Simulation summary

* elemental fluorine (space group I4/m, tetragonal), under an applied pressure of 1 GPa: DD-PBE0 theoretical minimum direct band gap 12.47 eV
* Cs2SrF4 (space group I4/mmm, tetragonal), -0.5% equibiaxial strain in (001): PET-OMAD-S+D3(BJ) (machine-learned potential) strain-induced change in total energy 0.292 meV per atom, ⟨σ∥⟩ (tension positive) -0.420 GPa
* ZrIr2Zn (space group Fm-3m, cubic): LDA density of states within about 0.2 eV of the Fermi energy 0.125 states/eV per atom
* ordered Si0.5Ge0.125Sn0.375 (space group P-43m, cubic): r2SCAN unit-cell edge length a 5.901 Å, ρ 4.372 g/cm³, average nearest-neighbor distance 2.506 Å
* VCu3Zn2 (space group P4/mmm, tetragonal): HSE06 theoretical band gap 0.00 eV
* Ta3Ga2B2 (space group Immm, orthorhombic): HSE12 density of states within about 0.4 eV of the Fermi energy 0.279 states/eV per atom
* Sc5Co4Cu (space group P4/mmm, tetragonal): r2SCAN ρ 5.686 g/cm³, unit-cell parameter c 16.07 Å, avg. NN distance at the Cu site (8 neighbors) 2.814 Å
* CuZn2Al (space group Pmm2, orthorhombic): PBEsol bulk elastic modulus 109 GPa
* ordered Cd0.5Zn0.5In2O4 (space group F-43m, cubic): PBEsol bulk elastic modulus 144 GPa
* Rb5AuO2Te (space group P4/mmm), on the lattice of Rb5AgO2Te: HSE06 theoretical minimum direct band gap 2.401 eV
* ordered Mg0.4Cd0.6Se0.2Te0.8 (space group R3m, rhombohedral): r²SCAN+rVV10 electron band mass 0.14 m_e
* Pb2Si (space group P3m1, trigonal): PET-MAD-S 1.6 (machine-learned potential) formation energy 0.39 eV per atom
* AgCu5 (space group P4/mmm, tetragonal), +1.5% [110] uniaxial strain, lateral dimensions fixed: PET-OMAD-S (machine-learned potential) strain-induced change in total energy 1.692 meV per atom, uniaxial stress (tension positive) 2.889 GPa
* IrPdCuAl (space group F-43m, cubic): SOGGA11 formation energy -0.50 eV per atom
* ordered Sc0.5In0.5N (space group P4/nmm, tetragonal): SOGGA11 (remark: doubtful) relative permittivity εr (electronic contribution, averaged over directions) 8.542, isotropically averaged refractive index n(λ → ∞) 2.923
* Ba2La4SO7 (space group R3m, rhombohedral), under biaxial strain of +4.5% in the (0001) plane, other dimensions fixed: HSE06 lowest q = 0 optical phonon frequency ν_opt (minus sign if imaginary) 28.14 1/cm